When a single Mo adatom on one layer of pseudomorphic Co on Ru(0001) is calculated with RPBE (remark: not checked against measurements; the adatom is metastable, as it's lower once it enters or rearranges the surface; it may sink or react before it hops; it's partly embedded in the top layer; the program warned about an electronic state; the added element's arrangement is assumed), the Ea for hopping along the fast-diffusion direction is 0.591 eV.
When the isolated neutral Be–W diatomic system (energetically lowest electronic state obtained) is calculated with scalar-relativistic r²SCAN, the HOMO eigenvalue at an interatomic distance of 1.6 Å is -4.77 eV, the HOMO eigenvalue at an interatomic distance of 1.8 Å is -4.29 eV, the HOMO eigenvalue at an interatomic distance of 2 Å is -4.40 eV and the HOMO eigenvalue at an interatomic distance of 2.2 Å is -4.51 eV.
We ran r²SCAN-D4//ωB97X-D3(BJ) on FeCl2(CO)3⁻ formation through loss of neutral CO in DEA to gaseous FeCl2(CO)4 (remark: not checked against measurements) and found that its thermochemical threshold Eth(0 K) is -2.20 eV.
We ran B3LYP-D4/C-PCM with no outer waters on the [AuI2]⁻ anion in water (singlet state, linear geometry) and found that its zero point energy EZP is 2.5 kJ mol⁻¹, its harmonic symmetric stretching wavenumber νs(Au–ligand) is 138 cm-1 and its coordination number of gold is 2.
We ran r²SCAN ΔSCF on C on O's site next to interstitial F in α-quartz SiO2 (space group P3221) (charge -1, atom: Si with 3 O at 1.64 to 1.66 Å and 1 C at 1.74 Å, 1.7 Å from the defect) (remark: such values missed their lab check; the frozen core may make Si's shifts 10 to 20% too large) and found that its Si 2p binding energy shift with respect to the pristine bulk is -2.49 eV, its Si 2p initial-state CLS vs. defect-free bulk is -2.13 eV and its final-state term of the Si 2p CLS (referenced to the defect-free bulk) is -0.36 eV.
When an O atom (neighbours Zn at 1.93 Å (which has 5 O), Zn at 1.99 Å (4 O), In at 2.09 Å (6 O), Zn at 2.33 Å (5 O)) in a-InGaZnO4 (non-defective cell, melt-quench realization 5, spectrum broadened by 1 eV, photon energies calibrated using the experimental ZnO peak) is calculated with LAK with a full core hole on r²SCAN geometries (remark: such values missed their lab check; a learned potential made the glass), the rising-edge energy at 0.25 Mb in the O K-edge absorption spectrum is 531.74 eV, the O K-edge XAS centroid (528–548 eV) is 538.38 eV, the 1st peak energy in O K-XANES (of 3 peaks) is 534.6 eV, the E_peak (O K-edge XAS, 2nd of 3 peaks) is 538.1 eV and the position of the 3rd of 3 oxygen K-edge X-ray absorption peaks is 541.6 eV.
We ran harmonic transition-state theory on RPBE//rev-vdW-DF2 on *CoH(PF3)4 + *H → *Co(PF3)4 + *H2 on the mixed Co/Si-terminated CoSi(100) surface and found that its log10 of the site-normalized forward rate constant in s⁻¹ at unit coverages, 200 °C is 12.3, its log10 of the site-normalized forward rate constant in s⁻¹ at unit coverages, 300 °C is 12.5, its log10 of the site-normalized forward rate constant in s⁻¹ at unit coverages, 400 °C is 12.7 and its base-10 logarithm of the per-site reverse rate constant in s⁻¹ at 300 °C and unit coverages is 11.6.
We ran ωB97M-V//PBE0-D3(BJ) on the gas-phase reaction ZnCl(NHiPr) → ZnCl(NH2) + propene (remark: not checked against measurements) and found that its one-step enthalpy of the transition state relative to the reactants at 298 K is 277.0 kJ mol⁻¹, its single-step barrier height in Gibbs free energy at 298 K and 1 bar is 278 kJ mol⁻¹, its single-step barrier height in Gibbs free energy at 500 K and 1 bar is 278 kJ mol⁻¹ and its single-step barrier height in Gibbs free energy at 700 K and 1 bar is 279 kJ mol⁻¹.
When an added Ir atom in a-Ta2N (relaxed from the largest voids, site-averaged) is calculated with DFT-r2SCAN (remark: a learned potential made the glass), the atoms-in-molecules (AIM) charge on Ir at the saddle of the easiest diffusion jump is -1.67 e, the Ir Bader volume in the transition state for the lowest-barrier migration hop is 22.7 Å3, the magnetic moment of Ir at the saddle point of the jump with the lowest migration barrier is 0.0 μB and the dNN(Ir) at the saddle point of the lowest-barrier hop is 2.37 Å.
When Ti in place of one Sc atom 4.8 Å below the Sc-terminated ScSi(010) surface (axes c < a < b) is calculated with rev-vdW-DF2 (remark: this method missed its lab check on pure metals), the formation energy of substitutional Ti on the Sc site (referenced to the elemental solids) is 0.45 eV.
We ran LAK ΔSCF on r²SCAN geometries on a Ga atom (neighbours O at 1.83, 1.87 and 1.89 Å; H at 1.60 Å; nearest metal Ga at 3.14 Å; 1.6 Å from the defect) at interstitial H (charge -1; as H on metal; nearest metals Ga at 1.6 Å, In at 2.1 Å, Ga at 2.9 Å, Ga at 3.3 Å and Ga at 3.7 Å) in a-InGaZnO (In:Ga:Zn = 2:1:1) (remark: not checked against measurements; a learned potential made the glass; usually not the lowest form at this charge; includes a lasting rearrangement of the glass; without the cell's charged background, about 0.2 eV higher per unit of positive charge) and found that its Ga 2p BE shift vs. mean Ga BE of the defect-free film is -0.33 eV.
When one Pt atom on free-standing monolayer 1T-PtSe2 with one Pt vacancy is calculated with RPBE on r²SCAN+rVV10 geometries (remark: the same calculation in r2SCAN+rVV10 missed its lab check; a much deeper state that heals the lattice may be missing; a lower state that displaces an atom of the sheet isn't counted), the Eb at the lowest-energy site, relative to the free atom (positive = bound) is 4.53 eV and the ΔE at the most stable site, relative to an adatom on the defect-free sheet is -1.95 eV.
When the aqueous conversion of [La(C2H4NO2)(H2O)8]²⁺ (tricapped trigonal prismatic, singlet, ligand bound by 1 carboxyl O) to [La(C2H4NO2)(H2O)6]²⁺ (dodecahedral, singlet, ligand bound by 1 amine N and 1 carboxyl O) (balanced by liquid water; ligand, in any protonation state: glycinate) is calculated with ωB97M-V/SMD//B3LYP-D4 with no outer waters (remark: not checked against measurements), the standard Gibbs free energy change at 25 °C is -8.8 kJ mol⁻¹.
We ran DFT-PBEsol on the exchange of a solute Zn atom with a neighboring Cu vacancy in Cu (space group Fm-3m) (jump vector (0, 0.5, 0.5) in fractional coordinates, jump length 2.53 Å) (remark: not checked against measurements) and found that its energy barrier Eb is 0.57 eV.
When interstitial O in amorphous In-Ga oxide (In:Ga = 1:5) (at a site where it rests at charge 0 as a peroxide ion, with O bonded to Ga at 1.99 Å, Ga at 2.07 Å, and O bonded to Ga at 1.88 Å, Ga at 2.34 Å, Fermi level at the conduction band minimum, against ½O2) is calculated with HSE06 (relaxed in HSE06) (remark: a learned potential made the glass; not checked against measurements, and a related check on crystals missed; one site in one model), the defect formation energy, q = 0 is 1.07 eV and the defect formation energy, q = -2 is -2.88 eV.
When N on Si's site in diamond cubic Si (space group Fd-3m) is calculated with DFT-HSE06 (remark: this method missed its lab check), the most positive stable charge state is 1 e and the lowest value of q among the stable charge states is -1 e.